gas-phase reaction TaMe4 → TaMe3 + Me
functional: ωB97M(2)//PBE0-D3(BJ)
remark: a ground state's spin is unsure
ΔH_diss(298 K) of the bond: 303.0 kJ/mol

gas-phase reaction YCp2(SH) → YCp2 + SH
functional: r2SCAN-D4//PBE0-D3(BJ)
remark: not checked against measurements
ΔH_diss(298 K) of the bond: 410.5 kJ/mol

the gas-phase reaction GaH2Me → GaHMe + H
functional: r2SCAN-D4//PBE0-D3(BJ)
remark: not checked against measurements
ΔH_diss(298 K) of the bond: 327.2 kJ/mol

gas-phase reaction GeH2Me2 → GeHMe2 + H
functional: ωB97M-V//PBE0-D3(BJ)
ΔH_diss(298 K) of the bond: 354.2 kJ/mol
Gibbs free energy change of the reaction at 298 K and 1 bar: 317 kJ/mol
Gibbs free energy change of the reaction at 500 K and 1 bar: 291 kJ/mol
Gibbs free energy change of the reaction at 700 K and 1 bar: 265 kJ/mol

gas-phase reaction AlH3(NCMe) → AlH3 + MeCN, NCMe: acetonitrile
functional: PBE0-D3(BJ)
remark: this method missed its lab check
ΔH_diss(298 K) of the bond: 91.2 kJ/mol
reaction entropy at 298 K and 1 bar: 124 J/(mol K)

gas-phase reaction Li(guan) → Li + guan, guan: N,N'-diisopropyl-2-dimethylamidoguanidinato
functional: PBE0-D3(BJ)
remark: not checked against measurements
ΔH_diss(298 K) of the bond: 344.7 kJ/mol
reaction entropy at 298 K and 1 bar: 133 J/(mol K)

the gas-phase reaction Cu(tfac)2 → Cu(tfac) + tfac, tfac: trifluoroacetylacetonato
functional: ωB97M-V//PBE0-D3(BJ)
remark: not checked against measurements
ΔH_diss(298 K) of the bond: 297.9 kJ/mol
Gibbs free energy change of the reaction at 298 K and 1 bar: 234 kJ/mol
Gibbs free energy change of the reaction at 500 K and 1 bar: 189 kJ/mol
Gibbs free energy change of the reaction at 700 K and 1 bar: 143 kJ/mol

gas-phase reaction GaCl(NH2)2 → GaCl(NH2) + NH2
functional: r2SCAN-D4//PBE0-D3(BJ)
remark: not checked against measurements
ΔH_diss(298 K) of the bond: 346.4 kJ/mol

gas-phase reaction TaCl4(iPr-amd) → TaCl4 + iPr-amd, iPr-amd: N,N'-diisopropylacetamidinato
functional: ωB97M-V//PBE0-D3(BJ)
remark: not checked against measurements
ΔH_diss(298 K) of the bond: 384.2 kJ/mol
Gibbs free energy change of the reaction at 298 K and 1 bar: 318 kJ/mol
Gibbs free energy change of the reaction at 500 K and 1 bar: 271 kJ/mol
Gibbs free energy change of the reaction at 700 K and 1 bar: 226 kJ/mol

gas-phase reaction MnF3 → MnF2 + F
functional: r2SCAN-D4//PBE0-D3(BJ)
ΔH_diss(298 K) of the bond: 352.1 kJ/mol

gas-phase reaction Hf(NMe2)3(OEt) → Hf(NMe2)3 + OEt
functional: r2SCAN-D4//PBE0-D3(BJ)
remark: not checked against measurements
ΔH_diss(298 K) of the bond: 477.8 kJ/mol

gas-phase reaction SeH(SiH3) → SeH + SiH3
functional: ωB97M-V//PBE0-D3(BJ)
ΔH_diss(298 K) of the bond: 316.2 kJ/mol
Gibbs free energy change of the reaction at 298 K and 1 bar: 276 kJ/mol
Gibbs free energy change of the reaction at 500 K and 1 bar: 248 kJ/mol
Gibbs free energy change of the reaction at 700 K and 1 bar: 221 kJ/mol

gas-phase reaction FeF → Fe + F
functional: PBE0-D3(BJ)
remark: a ground state's spin is unsure
ΔH_diss(298 K) of the bond: 464.1 kJ/mol
reaction entropy at 298 K and 1 bar: 98 J/(mol K)

gas-phase reaction SiCl2(py) → SiCl2 + pyridine, py: pyridine
functional: PBE0-D3(BJ)
remark: not checked against measurements
ΔH_diss(298 K) of the bond: 108.3 kJ/mol
reaction entropy at 298 K and 1 bar: 164 J/(mol K)

gas-phase reaction Ga(allyl)Cl2 → GaCl2 + allyl
functional: PBE0-D3(BJ)
remark: not checked against measurements
ΔH_diss(298 K) of the bond: 231.3 kJ/mol
reaction entropy at 298 K and 1 bar: 158 J/(mol K)

the gas-phase reaction MoMeF5 → MoF5 + Me
functional: CCSD(T)//PBE0-D3(BJ)
ΔH_diss(298 K) of the bond: 112.4 kJ/mol